Simulation summary

* Si, substitutional B impurity complexed with a substitutional Au impurity, net charge 0, Cs with pseudo-C3v symmetry: RPBE at r²SCAN's lattice (remark: the ground state's spin is unsure; another spin is lower in r2SCAN) average B–Si bond length (3 bonds of the defect B, 64-site supercell, single k-point) 2.049 Å